We ran HSE06 + SOC on holes in ScPS4 in P-1 and found that its Seebeck coefficient at 600 K (doping 1e+18 per cm³) is 697 μV/K, its Seebeck coefficient at 600 K (doping 1e+19 per cm³) is 499 μV/K, its Seebeck coefficient at 600 K (doping 1e+20 per cm³) is 304 μV/K and its Seebeck coefficient at 600 K (doping 1e+21 per cm³) is 131 μV/K.